Simulation summary

GaN(0001), with OH on three in four of the top Ga atoms and H2O on the rest, after adsorbing 5.7 HCl per nm², 1.05 nm² cell / r2SCAN+rVV10 (remark: a rebuilt layer, which a real surface needn't reach; from a provisional projection; the polar slab has an unscreened field; the starting surface has a lower form) / mean Cl-Ga ICOHP (added Cl bonded to 1 Ga): -6.40 eV / mean Cl-Ga bond order ICOBI (added Cl bonded to 1 Ga): 0.79
reconstructed bare β-Ga2O3(010) after substitution of Cl for O (2.9 O sites per nm², 2 Cl per site), 1.37 nm² cell / r2SCAN+rVV10 (remark: a rebuilt layer, which a real surface needn't reach; from a provisional projection) / mean Cl-Ga ICOHP (added Cl bonded to 2 Ga): -4.53 eV / mean Cl-Ga bond order ICOBI (added Cl bonded to 2 Ga): 0.55